First-principles data

When P63/mmc BN(0001) on Fm-3m ZrO2(111) is calculated with r2SCAN+rVV10, the work of separation is 0.671 J/m², the shortest distance across is 1.51 Å and the interface dipole is 0.213 eV. We ran r2SCAN+rVV10 on rhombohedral Ba₃As₂O₈ (0001) grown on palmierite-type barium orthovanadate (0001) and found that its work of separation is 1.39 J/m², its shortest distance across is 2.80 Å and its interface dipole is 0.0778 eV.